| formula | symmetry | case | theory | remark | result |
|---|---|---|---|---|---|
| otherwise unpassivated GaN(101̄0) surface | - | reaction H* + H* → H2(g) (recombinative desorption) at two bonded surface atoms (B-H and N-H), A = 1.32 nm² per surface cell | RPBE//r2SCAN+rVV10 | r2SCAN+rVV10 missed its lab check on barriers | activation energy barrier (Ea) 2.00 eV; activation energy of the reverse reaction starting from the adsorbed products 1.48 eV |
| ordered Hf₀.₅Zr₀.₅O₂ | Pc, monoclinic | (Vac_Zr–Vac_O) defect complex, at an O site coordinated by 2 Hf and 1 Zr (mean distance 2.11 Å), magnetic moment 1 μB in charge state +1 and 0 μB in charge state 0, metastable configuration in charge state 0 | DD-r2SCAN | the host also self-traps holes; from an extrapolated curve; such barriers missed their lab check, and real ones can be far lower | classical barrier to hole trapping by the defect in charge state 0, from configuration-coordinate curves 0.02 eV |
| ZnSe | F4̄3m, cubic | Zn-site Na at a perfect (undissociated) screw dislocation, b = 1/2⟨110⟩, ξ ∥ ⟨110⟩, lowest-energy core among those found, 16.0 Å of line per defect | HSE06 on r2SCAN geometries | the same calculation in r2SCAN missed its lab check in Si; the core shifts or is rebuilt, so it depends on the defects' spacing | segregation energy to the dislocation with EF at VBM + 0.13 eV, sign chosen so that positive means attraction 2.15 eV; segregation energy to the dislocation with EF at VBM + 2.31 eV, sign chosen so that positive means attraction 0.97 eV |
| reaction iPr-amd* → CH3CH(CH3)NCCH3* + CH3CH(CH3)N* on Al-terminated NiAl(100) | - | iPr-amd: N,N'-diisopropylacetamidinate | rev-vdW-DF2 | this method missed its lab check | ETS − EIS, with the adsorbed reactant as initial state 0.20 eV |
| pristine Ru(0001) slab | - | band of the C-H stretch of CH3 bonded to N (the 2nd highest in wavenumber of 7 such; 2 modes per cell) at the reacting site after the step Ta(NMe2)5 → Ta(NMe2)4* + NMe2*, in-plane cell area of 1.0 nm² | r2SCAN+rVV10 | not checked against measurements; the product may have lower forms | IR band intensity per simulation cell (electric field along the surface normal) 4.8 km/mol |
| In-Ga-Zn oxide (amorphous, 10:1:1 metal atomic ratio) | - | O atom (bonded to 2 In and 1 Ga; 2.71 Å from the defect) at an O vacancy with one H 2.5 Å away (charge -1; as H on metal; the missing O was bonded to 3 In and 1 Ga; the metals nearest to the vacant site are Ga at 1.6 Å, In at 2.1 Å, In at 2.2 Å, In at 2.4 Å and In at 3.6 Å) | LAK on r2SCAN geometries | such values missed their lab check; a learned potential made the glass; the structure isn't a minimum in HSE06; metals trap two of the electrons, and in HSE06 such forms are almost never as stable as charge +1 | ¹⁷O quadrupolar coupling constant C_Q 3.51 MHz |
| (101) face of α-cristobalite (SiO₂) bearing 4.9 single silanols (≡Si–OH) per square nanometre | - | reaction O-Al(iBu)2* → O-AlH(iBu)* + Me2C=CH2 (β-hydride elimination; following O-H* + Al(iBu)3 → O-Al(iBu)2* + isobutane; the grafted Al is bonded to one O and one OH of the surface), in-plane supercell area of 1.63 nm² | HSE06-D3(BJ)//r2SCAN+rVV10 | not checked against measurements | reaction energy to the separated products 2.05 eV; ΔE_rxn to the separated products at the best site found 1.29 eV; E_adsorbed products − E_reactants, before desorption 1.22 eV; ΔE_des (gaseous product) 0.83 eV |
| NH₂/NH-terminated a-Si₃N₄ (4.3 NH₂ nm⁻², 4.3 NH nm⁻²) | - | C atom (in a molecule with no bond to the surface; bonded to 2 O and C) of intact adsorbed acetic acid, areal coverage of 0.86 per square nanometer | r2SCAN ΔSCF on r2SCAN+rVV10 geometries | its lab check passed, but had no case like this; one small patch, and a learned potential made the glass; the surface is metastable, as it has a lower form; less sure, as electrons probably drifted into a level that the hole pulls down | C 1s core ionization energy (relative to the vacuum level of the surface with no adsorbate, calibrated using one experimental peak) 292.97 eV |
| H loss from adsorbed Si₂H₆ to give SiH₃SiH₂* and H* on the Co/Si termination of CoSi(100) after preadsorption of 8.5 Cl atoms nm⁻² | - | in-plane cell area 1.17 nm² | harmonic transition-state theory on RPBE//rev-vdW-DF2 | the layer rearranges into a higher form than its reference, and a lower one may exist | base-10 logarithm of the reaction probability per incident gas molecule at 300 °C, if not blocked by the layer -25.5 |
| 4H-SiC | P63mc | Hg on Si's site, 4H polytype, charge -2, on the Si site with 4 C at 1.89 to 1.90 Å, atom: C with 3 Si at 1.80 to 1.81 Å and 1 Hg at 2.18 Å, 2.2 Å from the defect | PBEsol ΔSCF on r2SCAN geometries | such values missed their lab check | C 1s XPS chemical shift vs. the equivalent site in the defect-free crystal -1.63 eV; C 1s core-level binding energy shift relative to the average over C sites in the perfect crystal -1.60 eV |
| oxidative attack by aqueous H₂O₂ on the Ge–H bond of the Ge model cluster Ge(GeH₃)₂(OH)-H | - | 3 additional explicit water molecules, 1 M etchant, stepwise oxidation, alternative to the lowest pathway found | PBE0-D3(BJ)/SMD//B3LYP-D4 | this method missed its lab check; ωB97M-V's barriers for Ge and SiGe are far above those from measured etch rates | effective activation Gibbs energy at 25 °C (maximum rise above the lowest preceding minimum, reactants included) 148.4 kJ mol⁻¹ |
| amorphous oxide of In and Ga in the atomic ratio 3:1 | - | O atom (bonded to 4 In; 3.79 Å from the defect) at an O vacancy (charge +2; the missing O was bonded to 3 In; nearest metals In at 2.4 Å, In at 2.6 Å, In at 2.8 Å, In at 2.8 Å and Ga at 2.9 Å) | r2SCAN | such values missed their lab check; a learned potential made the glass | ¹⁷O quadrupolar coupling constant C_Q 3.06 MHz; quadrupole asymmetry parameter η 0.39 |
| ZB GaAs | - | (Zn_Ga–Ga_As) defect complex, charge -1, atom: Zn with 3 As at 2.39 Å and 1 Ga at 3.07 Å, part of the defect | r2SCAN ΔSCF | such values missed their lab check, which had only other elements; one k-point can split like atoms by about 0.3 eV | Zn 2p XPS chemical shift vs. Zn on the Ga site (q = -1) 0.60 eV; Zn 2p BE shift due to initial-state effects, relative to the Zn-on-Ga defect at q = -1 0.60 eV; final-state screening term in ΔEB(Zn 2p) relative to Zn_Ga(q = -1) 0.00 eV |
| amorphous oxide of Ga and Zn in the atomic ratio 1:1 | - | O atom (bonded to 2 Ga and 1 Zn; 3.39 Å from the defect) at an O vacancy (charge +2; the missing O was bonded to 2 Ga and 1 Zn; nearest metals Ga at 1.6 Å, Ga at 2.0 Å, Zn at 2.0 Å, Zn at 3.0 Å and Zn at 3.4 Å) | r2SCAN | not checked against measurements; a learned potential made the glass; includes a lasting rearrangement of the glass; without the cell's charged background, about 0.2 eV higher per unit of positive charge; with the core hole its sign may differ | initial-state chemical shift of the O 1s binding energy from its mean in the defect-free film -0.02 eV; O 1s BE shift (initial state only, same atom, defective minus pristine) 0.07 eV |
| corundum (Al₂O₃) | - | (Si_Al–Si_Al) defect complex, charge -1, spin 1/2, about C3 symmetry, nucleus: Si with 3 O at 1.79 Å and 1 Si at 2.15 Å, part of the defect and with the most spin | r2SCAN on HSE06 geometries | this charge is never the stable one; the isotropic part lacks core polarization | isotropic ²⁹Si hyperfine parameter A_iso -1320 MHz; ²⁹Si anisotropic hyperfine parameter b (with A∥ = a + 2b) -58.2 MHz |
| gas-phase dissociation AlMe2(hmds)⁺ → AlMe2⁺ + hmds | - | hmds: bis(trimethylsilyl)amido | ωB97M-V//ωB97X-D3(BJ) | not checked against measurements | dissociation energy (T = 0 K) 3.04 eV |